Computed values

Q: What does DFT-PBEsol give for random substitution of aluminum by ruthenium in Ru$_{2}$Al$_{3}$ (space group I4/mmm) (12.0 per 100 lattice sites, or 20% of the Al sites, begun with parallel moments) (remark: a cell changed shape, which a film might not allow)?
A: The typical nearest-neighbour Al–Al separation is 2.72 Å, the typical nearest-neighbor distance from Al to Ru is 2.51 Å and the typical nearest-neighbour Ru–Ru separation is 2.61 Å.